According to DFT-LDA, InMnO3 (P63/mmc) (at 3 GPa) has an atomic volume of 11.0 Å³ per atom.

At the PET-OMAD-S (machine-learned potential) level, SrPd<sub>2</sub>GeP (#107) shows a minimum optical phonon frequency ω<sub>min</sub> at the Γ point (imaginary modes negative) of 80.53 cm⁻¹.

According to r2SCAN meta-GGA, Bi2ScYO8 (P2, no. 3) has a m<sub>e</sub>* of 0.41 m_0.

At the r2SCAN meta-GGA level, marcasite-type CuSe<sub>2</sub> shows an electrical resistivity at 300 K of 26.5 μΩ-cm.

According to DFT (PBEsol), CaCd<sub>3</sub>F<sub>8</sub> (#221) has an isotropic shear modulus μ (Hill approximation) of 33.70 GPa, an isotropic Young's modulus in the Voigt–Reuss–Hill (VRH) scheme of 91.21 GPa, a maximum zone-centre phonon frequency ω<sub>max</sub> of the modelled cell of 393.9 cm⁻¹, a mixing energy relative to CaF<sub>2</sub> and CdF<sub>2</sub> in the Fm-3m structure of 1.606 meV per atom, a VRH Poisson's ratio of 0.353 and a longitudinal acoustic velocity (polycrystalline average) of 5.167 km/s.

At the AM05 level, TiPtAuAg (I-4m2) shows a formation energy from the elements of -0.40 eV/atom.

At the r2SCAN meta-GGA level, SrMg<sub>4</sub>S<sub>2</sub>O<sub>3</sub> (#8) shows a formation energy from the elements of -2.31 eV/atom.

At the DFT (PBEsol) level, D019 Mn<sub>3</sub>Ge (+2.4% biaxial strain in (0001), no Poisson relaxation) shows a net magnetization of 1.18 μ_B/atom. In the lab, unstrained Mn3Ge (D0_22, I4/mmm) shows a saturation moment per atom of 0.23 μB (298 K, composition Mn3.4Ge).